Computed values

| Crystal | Symmetry | Case | Functional | Result |
|---|---|---|---|---|
| C6 Hf1 Si2 Ti3 | #156 | uniaxially strained by +1.6% along [112̄0] | MACE-MPA-0 (machine-learned potential) | energy relative to the unstrained cell 1.377 meV/atom; uniaxial stress, positive in tension 2.182 GPa |
| B-Ta2O5 | C2/c | -1.5% uniaxial strain along [100] | PBEsol | energy relative to the unstrained cell 2.301 meV/atom; uniaxial stress, positive in tension -3.872 GPa |
| GeBi6Te10 | R-3m | -3.6% biaxial strain in the (0001) plane, other dimensions held | GFN1-xTB (tight binding) | energy relative to the unstrained cell 38.37 meV/atom; mean in-plane stress, positive in tension -6.378 GPa |
| As3 In5 P2 | #119 | biaxially strained by +1.6% in the (110) plane | PBEsol | energy relative to the unstrained cell 3.233 meV/atom; mean in-plane stress, positive in tension 1.193 GPa |
| F1 O2 Rb1 Se1 | #11 | biaxially strained by +1.6% in the (001) plane | MACE-MPA-0 (machine-learned potential) | energy relative to the unstrained cell 1.252 meV/atom; mean in-plane stress, positive in tension 0.527 GPa |
| Ba1 Bi1 Cu1 S3 | #11 | uniaxially strained by +0.75% along [010] | r2SCAN | energy relative to the unstrained cell 0.328 meV/atom; uniaxial stress, positive in tension 0.618 GPa |
| MnN | I4/mmm | -1% biaxial strain in the (100) plane | PET-OMat-S (machine-learned potential) | energy relative to the unstrained cell 2.284 meV/atom; mean in-plane stress, positive in tension -4.565 GPa |
| Cu3 Sn1 | #194 | biaxially strained by -1.2% in the (112̄0) plane | r2SCAN | energy relative to the unstrained cell 2.099 meV/atom; mean in-plane stress, positive in tension -1.980 GPa |